DFT results

GGA-PBE predicts that LiCrAsCl (P3m1) has a mean electron effective mass of 1.02 m_e.